DFT results

Q: What does LAK give for zirconium mononitride (space group P6₃/mmc) (using the NbN cell parameters)?
A: The density of states within about 0.2 eV of the Fermi level is 0.320 states/eV per atom.

Q: What does PBEsol give for AlGa₅P₄As₂ (space group P3m1) (uniaxial strain ∥ [112̄0]: +1.6%, transverse dimensions constant)?
A: The hole mass (harmonic mean over directions) is 0.176 m_e, the energy relative to the unstrained cell is 2.271 meV/atom and the uniaxial stress, positive in tension is 2.101 GPa.